Computed values

Compound  Space group  Case  Functional  Result
V3MoO6  R3, no. 146  -  r2SCAN+U+rVV10  incompressibility 220 GPa
defect chalcopyrite zinc selenogallate  -  -  HSE06 with spin-orbit coupling  electron density-of-states effective mass on the n side 0.21 m_e; calculated excess of the smallest direct bandgap over the fundamental bandgap 0.00 eV
PtTl2  I4/mcm, no. 140  -  r²SCAN  calculated density 14.80 g/cm³; energy above the lowest-energy combination of other phases 25 meV/atom; cohesive energy per atom 3.39 eV per atom; density of states at the Fermi level 0.36 per eV per atom
Ag2CdSnTe3Se  Cm, no. 8  -  r2SCAN+rVV10  total magnetic moment per atom 0.00 μB/atom
Sb3Se2  R-3m, no. 166  -  r2SCAN+rVV10  current spin polarisation (positive for majority spin) 0.00 %; root-mean-square band velocity at E_F 5.53 10⁵ m/s; lowest plasma frequency ω_p along any direction 4.12 eV; electron mean free path–resistivity product λρ_0 17.1 10⁻¹⁶ Ω m²; ρ × λ (best axis) 16.7 10⁻¹⁶ Ω m²; highest ρλ among the transport axes 17.4 10⁻¹⁶ Ω m²
Ruddlesden-Popper Sr3Fe2O6  I4/mmm, no. 139  -  r2SCAN+U  modulus of elasticity in shear 60.2 GPa; elastic modulus 155 GPa
CsIn5S8  C2/m, no. 12  -  r2SCAN+rVV10  r2SCAN Boltzmann-transport lattice thermal conductivity κ_l along the best-conducting direction at 300 K 1.31 W/(m·K)
LaNiIn4  Cmcm, no. 63  -  r²SCAN  r2SCAN plasma frequency 4.12 eV; r2SCAN square-wire resistivity ρ (w = 8 nm, T = 300 K) 36.1 μΩ-cm; ρ_ph(77 K) from Ziman's formula with r2SCAN 4.72 μΩ-cm; electron mean free time in the Drude model at 300 K 12.45 fs; temperature coefficient of resistivity (TCR) due to electron-phonon scattering at 300 K, calculated with r2SCAN 0.345 % per K; resistivity anisotropy ρ_max/ρ_min (r2SCAN) 2.18
Y3CTe  Cmcm, no. 63  -  r²SCAN  modulus of elasticity in shear 51 GPa; elastic modulus 124 GPa
Ca3Cu4Zn4  Immm  (210) surface  r²SCAN  surface energy 0.94 J/m²
LiCuO  I4/mmm  -  Boltzmann equation in r2SCAN  relative coherence contribution to the lattice thermal conductivity at 300 K (BTE, r2SCAN) 3.90 %; κ_ph anisotropy ratio (max/min, 300 K, r2SCAN-BTE) 1.24; κ_lat along the lowest-conductivity axis (T = 300 K, BTE, r²SCAN) 6.67 W/(m·K); average frequency-normalised phonon linewidth at 300 K (Boltzmann transport, r2SCAN) 2.27 %; r2SCAN BTE lattice thermal conductivity at 300 K, averaged over x, y and z 7.71 W/(m·K)
Hf5ZnSb2  I4/mcm, no. 140  -  Meep, on r2SCAN  wire-grid polarizer extinction ratio at 365 nm 24.3 dB; transmission of the wire grid at 365 nm 66 %